DFT results

dehydrated amorphous SiO2 with strained, exposed Si sites and 1.4 free OH/nm², O atom (in C5H7O2; bonded to C, and to Si of the surface; O-C 1.30 Å, O-surface Si 1.74 Å) of reacted acetylacetone (enol) (split into C5H7O2 (on Si) and H (on O)), coverage 0.69 × 10¹⁴ cm⁻² | r2SCAN ΔSCF on r2SCAN+rVV10 geometries (remark: its lab check passed, but had no case like this; one small patch, and a learned potential made the glass; the surface is metastable, as it has a lower form; other products may be lower) | O 1s binding energy (referenced to the vacuum level of the adsorbate-free surface, calibrated to one measured line): 539.17 eV | ΔBE(O 1s) vs. the substrate peak: 1.00 eV | initial-state component of the O 1s binding energy shift with respect to the substrate line: 1.39 eV | final-state term of ΔEB(O 1s) relative to the substrate peak: -0.39 eV